DFT results

We ran HSE06+D3(BJ) on a 2D sheet of Mo2 S5 Se1 Ti1 (space group Cm) (2 layers) (remark: doubtful: this k-mesh is coarse for a metal) and found that its ionisation energy is 6.34 eV. When the (010) facet of gallium aluminum nitride GaAlN2 (space group Pna2_1) (9.4 Å film) is calculated with HSE06, the ionisation energy is 6.57 eV. When the Al2 B1 P3 (100) surface (space group Imm2) (3.6 Å film) is calculated with LDA, the ionisation energy is 5.98 eV. When a (100) film of CsVS3 (about 10 Å thick (on the ordered crystal's own axes)) is calculated with LDA (remark: doubtful), the ionisation energy is 4.48 eV. We ran PBEsol on the (10-11) facet of calcium oxide CaO (space group P6_3/mmc) (8.3 Å film) and found that its ionisation energy is 5.24 eV. We ran r2SCAN on the B1 Mg3 N3 (110) surface (space group P4/mmm) (8.7 Å film) and found that its ionisation energy is 3.88 eV. We ran vdW-DF2 on a 2D sheet of Ge2 I6 Mg1 (space group C2/m) (1 layer) and found that its ionisation energy is 5.90 eV. When a 2D sheet of Cl1 Fe1 Mo1 O4 (space group P4/nmm) (1 layer) is calculated with optB88-vdW (remark: not the ground state), the ionisation energy is 7.73 eV. We ran HSEsol on a 2D sheet of In8 S3 Se3 Te2 (remark: doubtful) and found that its ionisation energy is 6.02 eV. We ran HISS+SOC on the tetragonal zircon BiVO4 (100) surface (space group I4_1/amd) (7.3 Å film) and found that its ionisation energy is 8.70 eV. When the Ge1 S1 Y1 (101) surface (space group P4/nmm) (6.9 Å film) is calculated with PBEsol, the ionisation energy is 5.05 eV. When the Cl1 K1 O1 Rb2 (110) surface (space group Cmcm) (3.9 Å film) is calculated with HSE06, the ionisation energy is 2.65 eV. When the (10-10) facet of palladium nickel fluoride PdNiF6 (space group R-3) (7.1 Å film) is calculated with HSE06, the ionisation energy is 8.53 eV. When a 2D sheet of Hf1 S4 Se2 Sn2 (space group C2/m) (1 layer) is calculated with r2SCAN+D3(BJ), the ionisation energy is 6.31 eV. When the F6 Ge1 Tl2 (110) surface (space group Fm-3m) (6.0 Å film) is calculated with HSEsol, the ionisation energy is 8.67 eV. When the (100) surface of Hg2ZnS3 (space group Cmc21) (12.1 Å film) is calculated with r2SCAN, the ionisation energy is 5.97 eV. When the Cd1 Cu2 Ge1 S3 Se1 (010) surface (space group Cm) (7.8 Å film) is calculated with r2SCAN+rVV10, the ionisation energy is 5.78 eV. When the Al1 As2 Ga4 P3 (11-20) surface (space group R3m) (5.9 Å film) is calculated with r2SCAN+SOC, the ionisation energy is 5.56 eV. When the Cd1 S1 Te2 Zn2 (100) surface (space group I-4m2) (6.3 Å film) is calculated with HISS, the ionisation energy is 5.86 eV. We ran mTASK on the (100) facet of indium gallium aluminum phosphide InGaAl2P4 (space group I-42m) (13.9 Å film) and found that its ionisation energy is 5.64 eV. When a 2D sheet of As1 Cl1 Se1 (space group P2_1/m) (1 layer) is calculated with HSEsol, the ionisation energy is 6.51 eV. When the (110) facet of barium calcium germanide BaCa3Ge2 (space group Pmc2_1) (8.6 Å film) is calculated with r2SCAN, the ionisation energy is 2.41 eV. We ran HSE03 on Bi substituting for S (next to 1 Sb) in a sheet of SbS2 (1 in 20) (remark: doubtful: the cells may differ in a second way, such as a distortion that only some of them made, so their differences needn't come from the stated change) and found that its ionisation energy is 4.95 eV. We ran rVV10 on a 2D sheet of Hf1 S3 Se1 Zr1 (space group C2/m) (3 layers) and found that its ionisation energy is 6.15 eV. We ran HISS on the (100) surface of GeSi2 (space group P21/m) (11.0 Å film, hydrogen-capped) and found that its ionisation energy is 5.49 eV. When the (110) facet of calcium platinum arsenide CaPtAs (space group Pmc2_1) (11.7 Å film) is calculated with EV93, the ionisation energy is 3.37 eV. When the (110) surface of Pb3Sn2Se2Te3 (space group C2/m) (8.3 Å film) is calculated with PBEsol, the ionisation energy is 4.62 eV. When the (11-20) surface of Mg2CdHgTe4 (space group P3m1) (9.2 Å film) is calculated with SOGGA, the ionisation energy is 5.40 eV. We ran r2SCAN on the Pb3 S2 Se4 Sn3 (10-10) surface (space group P-3m1) (3.6 Å film) and found that its ionisation energy is 4.71 eV. We ran r2SCAN+rVV10 on the (001) surface of Hf3N4 (space group C2/m) (16.2 Å film) and found that its ionisation energy is 5.45 eV. We ran r2SCAN+rVV10 on a 2D sheet of Cl2 O2 Pb2 Sr1 (space group C2/m) (3 layers) and found that its ionisation energy is 6.19 eV. When gallium at the indium position (site 1 of 4) in a sheet of In4 S1 Se3 (25% Ga) is calculated with r2SCAN+D4 (remark: doubtful), the ionisation energy is 6.24 eV.